Relaxed structures from a DFT study of the gas-phase ligand exchange Ta((CH3)3CN)(N(CH3)2)3 + SiH2Cl2 → Ta((CH3)3CN)(N(CH3)2)2Cl + SiH2ClN(CH3)2

They can include metastable forms and fragments. Learned potentials proposed many of the starting structures.

The products' complex (10 C, 2 Cl, 29 H, 4 N, 1 Si and 1 Ta atoms, singlet), relaxed in ωB97X-D3(BJ):
47
pbc="F F F"
Ta 0.216 -0.492 0.705
C -3.088 1.726 0.492
H -3.721 2.627 0.459
H -3.269 1.21 1.447
H -3.394 1.059 -0.33
C -1.606 2.1 0.356
C -1.183 3.004 1.523
H -1.32 2.478 2.48
H -1.783 3.928 1.539
H -0.122 3.28 1.434
C -1.367 2.809 -0.985
H -1.959 3.736 -1.041
H -1.66 2.16 -1.825
H -0.306 3.069 -1.111
N -0.812 0.891 0.398
C 2.368 1.737 0.389
H 2.251 1.789 1.481
H 1.585 2.338 -0.086
H 3.346 2.146 0.099
N 2.247 0.324 -0.046
C 3.466 -0.4 0.381
H 3.389 -1.469 0.145
H 3.594 -0.293 1.466
H 4.347 0.008 -0.14
C -0.444 -3.163 1.702
H -0.737 -4.063 1.131
H -0.742 -3.305 2.757
H 0.658 -3.104 1.694
N -1.039 -1.955 1.152
C -2.487 -2.017 1.118
H -2.903 -2.141 2.136
H -2.893 -1.094 0.687
H -2.836 -2.873 0.509
C -0.61 -1.176 -2.194
H -1.396 -1.855 -1.825
H -1.018 -0.16 -2.236
H -0.326 -1.49 -3.215
N 0.556 -1.208 -1.304
C 1.078 -2.58 -1.255
H 1.526 -2.864 -2.222
H 1.867 -2.679 -0.494
H 0.276 -3.294 -1.01
Cl 1.227 -0.371 2.865
Si 1.954 0.122 -1.837
H 2.648 -0.986 -2.536
H 0.883 0.983 -2.369
Cl 3.537 1.511 -2.484

An intermediate (10 C, 2 Cl, 29 H, 4 N, 1 Si and 1 Ta atoms, singlet), relaxed in ωB97X-D3(BJ):
47
pbc="F F F"
Ta 0.277 -0.489 0.329
C 0.871 1.519 -2.976
H 1.57 0.686 -3.147
H 0.704 2.04 -3.932
H 1.343 2.222 -2.272
C -0.454 0.992 -2.405
C -1.09 -0.02 -3.368
H -2.02 -0.426 -2.94
H -0.402 -0.859 -3.553
H -1.326 0.454 -4.334
C -1.421 2.157 -2.148
H -0.969 2.885 -1.458
H -1.664 2.677 -3.088
H -2.36 1.789 -1.704
N -0.173 0.326 -1.156
C 1.628 -2.737 -1.395
H 1.023 -2.278 -2.188
H 1.428 -3.826 -1.396
H 2.697 -2.594 -1.651
N 1.303 -2.143 -0.117
C 2.065 -2.701 0.982
H 1.826 -3.768 1.156
H 3.156 -2.612 0.819
H 1.847 -2.168 1.928
C -2.796 -0.875 0.587
H -3.287 -1.76 0.135
H -2.771 -0.076 -0.164
H -3.434 -0.541 1.43
N -1.453 -1.187 1.029
C -1.429 -2.26 2.005
H -2.005 -2.002 2.915
H -0.399 -2.488 2.326
H -1.852 -3.196 1.592
C -0.902 1.848 1.976
H -1.656 1.191 2.436
H -0.772 2.74 2.617
H -1.27 2.169 0.994
N 0.376 1.135 1.825
C 0.764 0.568 3.126
H 0.018 -0.166 3.474
H 0.846 1.362 3.889
H 1.747 0.078 3.054
Cl 2.727 0.552 0.532
Si 1.719 2.383 1.15
H 1.927 2.891 2.529
H 0.714 2.937 0.226
Cl 3.328 3.57 0.331

An intermediate (10 C, 2 Cl, 29 H, 4 N, 1 Si and 1 Ta atoms, singlet), relaxed in ωB97X-D3(BJ):
47
pbc="F F F"
Ta 0.01 0.057 0.57
C -1.672 2.352 -2.21
H -1.373 3.165 -1.532
H -1.9 2.788 -3.196
H -2.589 1.888 -1.815
C -0.552 1.308 -2.322
C 0.739 1.981 -2.813
H 1.54 1.238 -2.94
H 1.077 2.734 -2.084
H 0.575 2.48 -3.782
C -0.969 0.198 -3.299
H -1.914 -0.265 -2.975
H -1.114 0.604 -4.313
H -0.195 -0.584 -3.345
N -0.305 0.731 -1.022
C 2.697 -0.72 -0.938
H 2.815 0.368 -0.977
H 2.203 -1.047 -1.866
H 3.7 -1.184 -0.889
N 1.896 -1.117 0.229
C 1.723 -2.577 0.191
H 1.145 -2.877 -0.696
H 2.708 -3.077 0.154
H 1.184 -2.926 1.081
C -1.535 -2.059 1.957
H -2.632 -2.01 2.095
H -1.079 -1.469 2.767
H -1.222 -3.112 2.098
N -1.143 -1.556 0.654
C -1.741 -2.302 -0.431
H -1.457 -3.373 -0.387
H -1.412 -1.9 -1.397
H -2.847 -2.255 -0.395
C -0.447 1.233 3.298
H 0.059 2.169 3.605
H -1.32 1.082 3.96
H 0.263 0.414 3.497
N -0.847 1.276 1.902
C -1.762 2.369 1.638
H -1.297 3.35 1.859
H -2.671 2.285 2.265
H -2.072 2.363 0.586
Cl 3.454 -0.085 3.842
Si 2.679 -0.674 1.922
H 1.429 -1.236 2.528
H 3.923 -1.399 1.558
Cl 2.249 1.369 1.368
